According to r²SCAN molecular dynamics, the recoil ejection of SiCl from the surface of Si(100)-(2×1), with one H on each dimer atom, then modified (H replaced by Cl: 5.1 per nm²) (kick along the outward normal to the group SiCl as a whole, which has 3 Si-Si bonds to the surface and whose Si lies 1.93 Å below the highest atom, 1.18 nm² cell at 0 K, one trajectory after a recoil of 9.554 eV) has a rise of the SiCl (at 121.74 fs) of 3.51 Å and a rise of the SiCl (at 161.34 fs) of 4.02 Å.